PBEsol+D4 predicts that CmS2 in #11 (+0.8% strain applied along the [001] axis) has an atomic volume of 19 Å³/atom. DFT (PBEsol) gives Sc4RhCu2In in R-3m an atomic volume of 18 Å³/atom.